DFT results

## reaction Pt(CH3)2(CO)2(g) + 1/3 Si3H8(g) → PtSi(s) + 2 CO(g) + 4/3 H2(g) + 2 CH3(g)
r2SCAN+rVV10//rev-vdW-DF2 results
remark: this method missed its lab check, putting depositions too far uphill
electronic energy change of the reaction, ΔE: 2.22 eV
ΔG_rxn (200 °C, each gas at 1 bar): -0.58 eV
ΔG_rxn (300 °C, each gas at 1 bar): -1.08 eV
ΔG_rxn (400 °C, each gas at 1 bar): -1.59 eV

## reaction 5 AlH3(N(CH3)3)(g) + TiF4(g) → Al3Ti(s) + 2 AlHF2(g) + 5 N(CH3)3(g) + 13/2 H2(g)
RPBE//rev-vdW-DF2 results
remark: this method missed its lab check, putting depositions too far uphill
electronic energy change of the reaction, ΔE: -1.07 eV
ΔG_rxn (200 °C, each gas at 1 bar): -5.81 eV
ΔG_rxn (300 °C, each gas at 1 bar): -6.72 eV
ΔG_rxn (400 °C, each gas at 1 bar): -7.63 eV

## reaction 2 Al3Ti(s) + AlH(CH3)2(g) → 2 TiC(s) + 7 Al(s) + 7/2 H2(g)
rev-vdW-DF2 results
remark: this method missed its lab check, putting depositions too far uphill
electronic energy change of the reaction, ΔE: -0.32 eV
ΔG_rxn (200 °C, each gas at 1 bar): -1.97 eV
ΔG_rxn (300 °C, each gas at 1 bar): -2.21 eV
ΔG_rxn (400 °C, each gas at 1 bar): -2.44 eV

## reaction Ir(cod)Cp(g) + 7/6 HCHO(g) → Ir(s) + 17/6 CpH(g) + 7/6 H2O(g), cod: 1,5-cyclooctadiene
RPBE//rev-vdW-DF2 results
remark: this method missed its lab check, putting depositions too far uphill
electronic energy change of the reaction, ΔE: -0.53 eV
ΔG_rxn (200 °C, each gas at 1 bar): -2.26 eV
ΔG_rxn (300 °C, each gas at 1 bar): -2.59 eV
ΔG_rxn (400 °C, each gas at 1 bar): -2.92 eV

## reaction Ir(EtCp)(cod)(g) + Al(CH3CH(CH2)CH3)3(g) → IrAl(s) + cyclo[C(CCH2)CHCHCHCH](g) + 1/2 CH2CHCCH(g) + 6 CH3CCH(g) + 8 H2(g), cod: 1,5-cyclooctadiene
rev-vdW-DF2 results
remark: this method missed its lab check, putting depositions too far uphill
electronic energy change of the reaction, ΔE: 17.59 eV
ΔG_rxn (200 °C, each gas at 1 bar): 5.37 eV
ΔG_rxn (300 °C, each gas at 1 bar): 3.30 eV
ΔG_rxn (400 °C, each gas at 1 bar): 1.22 eV

## reaction 2 TiSi(s) + SiH2I2(g) → 3/2 TiSi2(s) + 1/2 TiI4(g) + H2(g)
r2SCAN+rVV10//rev-vdW-DF2 results
remark: this method missed its lab check, putting depositions too far uphill
electronic energy change of the reaction, ΔE: -0.37 eV
ΔG_rxn (200 °C, each gas at 1 bar): -0.62 eV
ΔG_rxn (300 °C, each gas at 1 bar): -0.66 eV
ΔG_rxn (400 °C, each gas at 1 bar): -0.71 eV

## the reaction 8 RuAl(s) + Ru3(CO)12(g) → 4 Al2O3(s) + 11 Ru(s) + 12 C(s)
optB88-vdW//rev-vdW-DF2 results
remark: this method missed its lab check, putting depositions too far uphill
electronic energy change of the reaction, ΔE: -38.18 eV
ΔG_rxn (200 °C, each gas at 1 bar): -34.37 eV
ΔG_rxn (300 °C, each gas at 1 bar): -33.61 eV
ΔG_rxn (400 °C, each gas at 1 bar): -32.82 eV

## reaction Ni(acac)2(g) + 3 H2(g) + 2 SiH4(g) → NiSi2(s) + 5 C2H4(g) + 4 H2O(g), acac: acetylacetonate
RPBE//rev-vdW-DF2 results
remark: this method missed its lab check, putting depositions too far uphill
electronic energy change of the reaction, ΔE: -1.68 eV
ΔG_rxn (200 °C, each gas at 1 bar): -3.63 eV
ΔG_rxn (300 °C, each gas at 1 bar): -4.18 eV
ΔG_rxn (400 °C, each gas at 1 bar): -4.72 eV

## reaction Ru(EtCp)2(g) + 37/3 O3(g) → Ru(s) + 14 CO2(g) + 9 H2O(g)
optB88-vdW//rev-vdW-DF2 results
remark: this method missed its lab check, putting depositions too far uphill
electronic energy change of the reaction, ΔE: -92.97 eV
ΔG_rxn (200 °C, each gas at 1 bar): -98.96 eV
ΔG_rxn (300 °C, each gas at 1 bar): -100.32 eV
ΔG_rxn (400 °C, each gas at 1 bar): -101.65 eV

## reaction Co(CO)3(NO)(g) + SiHCl3(g) + 7/2 H2(g) → CoSi(s) + 3 CO(g) + 3 HCl(g) + NH3(g) + H2O(g)
rev-vdW-DF2 results
remark: this method missed its lab check, putting depositions too far uphill
electronic energy change of the reaction, ΔE: 0.68 eV
ΔG_rxn (200 °C, each gas at 1 bar): -0.84 eV
ΔG_rxn (300 °C, each gas at 1 bar): -1.21 eV
ΔG_rxn (400 °C, each gas at 1 bar): -1.57 eV

## reaction NiCp2(g) + SiH3CH3(g) → NiSi(s) + 2 CpH(g) + 1/2 C2H4(g) + H2(g)
RPBE//rev-vdW-DF2 results
remark: this method missed its lab check, putting depositions too far uphill
electronic energy change of the reaction, ΔE: -1.00 eV
ΔG_rxn (200 °C, each gas at 1 bar): -1.87 eV
ΔG_rxn (300 °C, each gas at 1 bar): -2.05 eV
ΔG_rxn (400 °C, each gas at 1 bar): -2.22 eV

## Mo(CH2CHCHCH2)3(g) + 8 O3(g) → Mo(s) + 12 CO2(g) + 9 H2(g)
optB88-vdW//rev-vdW-DF2 results
remark: this method missed its lab check, putting depositions too far uphill
electronic energy change of the reaction, ΔE: -59.47 eV
ΔG_rxn (200 °C, each gas at 1 bar): -67.95 eV
ΔG_rxn (300 °C, each gas at 1 bar): -69.47 eV
ΔG_rxn (400 °C, each gas at 1 bar): -70.99 eV